Computed values

Formula, Symmetry, Functional, Result
MoFeGa, "P6̄2m, No. 189", r²SCAN, resistivity times mean free path along worst axis 33.1 ×10⁻¹⁶ Ω m²
MnCo₆As₄, "P6̄m2, No. 187", r²SCAN, resistivity times mean free path along worst axis 24.5 ×10⁻¹⁶ Ω m²; spin polarisation of current 80 %